- C16H38Cl2CuN6O8 (No. 2): DFT-HSE06 computed band gap 3.69 eV
- LaEuH5 (No. 109): DFT-HSE06 computed band gap 0.00 eV
- Pd3Pt4Ge (No. 139): DFT-r2SCAN computed band gap 0.00 eV
- βII-lithium iron silicate: DFT-HSE06 computed band gap 3.72 eV
- Cs3GdF6 (I4/m): DFT-r2SCAN computed band gap 6.06 eV
- RbLaIn2Br6 (No. 146): DFT-HSE06 computed band gap 3.89 eV
- K2TaVO6 (No. 99): DFT-HSE06 computed band gap 2.03 eV
- Cu2HfSe2S (C2/m): DFT-HSE06 computed band gap 1.42 eV